Within r²SCAN, a (211)-oriented surface of bcc Ba (outermost layer a half-occupied layer of Ba, subsurface Ba) is found to have a mean tensile surface stress (τ$_{11}$ + τ$_{22}$)/2 of 0.0 N/m. A (100)-oriented surface of Cr$_{3}$Al [Pm-3n] (outermost layer a half-occupied layer of Cr, subsurface Cr$_{2}$Al) was studied in r²SCAN, where its mean tensile surface stress (τ$_{11}$ + τ$_{22}$)/2 equals 1.0 N/m.